{"compound": "a shorted capacitor of polar (Pca21) Hf0.5Zr0.5O2 (001) between TaN(001) electrodes", "system": "8 cation planes thick, ordered alloy, rock-salt TaN strained to fit the film, abrupt single-domain model, polarization counted from cubic fluorite, at the interface that the polarization points away from", "method": "r²SCAN+rVV10", "remark": "not checked against measurements; the electrode is strained by up to 6.9%; the film reconstructed here", "areal density of Zr(film)–Ta(electrode) contacts [per nm²]": 11.4, "length of the shortest contact between zirconium in the film and tantalum in the electrode [Å]": 3.32, "average Zr(film)–Ta(electrode) contact distance [Å]": 3.51}